DFT results

hydroxylated β-Ga₂O₃(010) surface (5.8 terminal OH nm⁻², 5.8 bridging OH nm⁻²), reaction O-H* + InMe2(dmp) → O-InMe(dmp)* + CH4 (first ligand exchange; dmp = 3-dimethylaminopropyl), A = 1.37 nm² per surface cell by r2SCAN+rVV10 (remark: not checked against measurements; other bonds change too) => ΔE_rxn from the separated reactants to the separated products -1.73 eV, pre-desorption reaction energy, from separated reactants to adsorbed products -1.97 eV, energy needed to release the adsorbed product into the gas phase 0.24 eV
Y-substituted wurtzite Al₀.₆₇Sc₀.₃₃N (16.7% cation-site substitution), (0001) film, 0% biaxial strain, one Al₂₄Sc₁₆Y₈N₄₈ SQS by r2SCAN+rVV10 => effective coordination number around N 3.6, mean bond length of nitrogen atoms 1.994 Å
c-Si, Hfᵢ, charge +2, spin 1, about C3v symmetry, nucleus: Si with 4 Si at 2.34 to 2.45 Å and 1 Hf at 2.85 Å, 2.85 Å from the atom with the most spin, mean of 3 alike by r2SCAN on HSE06 geometries (remark: the ground state is unsure) => spin density integrated over the atom's Voronoi cell 0.125 electrons
formation of MoO(H₂O)(NH)* from MoO(NH₂)(OH)* on the Mo/N-terminated (001) surface of β-Mo₂N by r2SCAN+rVV10//rev-vdW-DF2 (remark: this method puts whole depositions too far uphill) => reaction energy at infinite separation of the adsorbed species 0.82 eV